Simulation summary

formula; symmetry; functional; mean distance from Pd to its 12 nearest neighbours [Å]
SnAuPd2Cu4; #38; r2SCAN; 2.723